{"formula": "Ru at the metal/ceramic-type coincidence boundary joining Rh(111) to the Si-terminated (111) face of 3C-SiC", "case": "most stable solute position, Γ = 1/0.75 atoms/nm², 4:3 interface supercell, twisted by 30°, SiC lattice strained 0.7% and 0.7%", "xc": "r²SCAN", "remark": "an idealized interface, with no sites tried inside the SiC", "r_min(Ru–Rh) measured from the solute [Å]": 2.64, "Bader charge on the Ru solute atom [e]": 0.25, "Hirshfeld magnetic moment on the Ru solute atom [μB]": 0.00, "atomic volume of the Ru solute (Voronoi) [Å^3]": 13.6}